Calculated properties

With RPBE//r2SCAN+rVV10, we obtain for the etch step (*O)2SiF2 + HCl(g) → (*O)SiClF2 + *OH (HCl breaking the Si-O back bond) on α-quartz SiO2(0001) with 9.7 geminal silanols per nm² (1.44 nm² cell) (remark: r2SCAN+rVV10 missed its lab check on barriers; a higher saddle may lie on the way; the saddle covers only a later part of the step; the saddle covers only part of the step) an activation barrier in the reverse direction of 0.49 eV. With ωB97M-V//r2SCAN+rVV10, we obtain for the etch step *Ga + *NH2 + HF(g) → *Ga-F + NH3(g) (HF turning NH2 into NH3) on GaN(0001), with NH2 on three in four of the top Ga atoms and NH3 on the rest (1.05 nm² cell) (remark: not checked against measurements; a barrierless path may exist; a higher saddle may lie on the way; the polar slab has an unscreened field; the saddle covers only a later part of the step; the saddle covers only part of the step) an E$_{a}$,rev (from the adsorbed products) of 0.39 eV. Calculations on an O vacancy near the interface of amorphous SiO2 on amorphous InGaZnO4 (model 2) (0.5 Å into the amorphous InGaZnO4 from interface 1, total charge +2, reaction: H in the O vacancy + H on a nearby anion → the vacancy + H2) with HISS (remark: one path at one site in one model; an end point may not be fully relaxed; not checked against measurements) yield an energy of the transition state relative to the final state of 0.88 eV. With HSE06, we obtain for a C dangling bond (backed by three Si) near the interface of Al2O3 on 4H-SiC(0001) (1.0 Å into the 4H-SiC from interface 2, the C face, (000-1), of 4H-SiC against Al2O3, total charge 0, reaction: among the atoms of C• + H2, a step that breaks C-H and Al-H and forms C-H, Al-H and Al-H) (remark: one path at one site in one model; a more direct path may be much lower; the dangling bond's spin starts on another atom; an end point may not be fully relaxed; more than one step, with one saddle converged; this method missed its lab check) an energy of the transition state relative to the final state of 0.82 eV.